Task: estimate the DFT (r2SCAN) result for BeTaBO5 in P2_1/c.
Answer: theoretical density 6.77 g/cm^3, ΔE vs. competing phases 121 meV per atom and E_coh 6.84 eV per atom

Q: What does hybrid DFT (HSE06) give for aluminum titanate in Pbam?
A: The calculated minimum vertical gap between the valence and conduction bands is 3.02 eV, the theoretical density is 3.31 g/cm^3 and the ΔE vs. competing phases is 90 meV per atom.
As measured, Al2TiO5 (α, orthorhombic) has a density of 3.68 g/cm³.

Task: estimate the r2SCAN+rVV10 result for HgGa2S2 in P-3m1.
Answer: ΔEf -0.55 eV per atom

Task: estimate the r2SCAN+U result for LaNiO2(O2) in P-1.
Answer: thermal-conductivity-weighted median phonon mean free path Λ50 at 300 K (Boltzmann transport, r2SCAN with Hubbard U) 19.6 nm and relative weight of four-phonon processes in the scattering of heat-conducting phonons at 300 K (r2SCAN+U Boltzmann transport) 7.3 %

Q: What does DFT (PBEsol) give for Sc2Cu3Zn8Al6(10-11) surface in R-3m?
A: The γ_surf is 1.23 J/m2.

Task: estimate the DFT (r2SCAN) result for Mg4ScO5 in R-3m.
Answer: atomic volume 9.7 Å^3/atom

Q: What does DFT (r2SCAN) give for Sc3GeB in Pm-3m?
A: The theoretical density is 3.82 g/cm^3, the ΔE vs. competing phases is 171 meV per atom, the E_coh is 5.02 eV per atom and the density of states at the Fermi energy is 0.22 per eV per atom.

Task: estimate the r2SCAN+rVV10 result for the (0001) surface of MgGe4Te5 in R-3m.
Answer: γ_surf 0.41 J/m2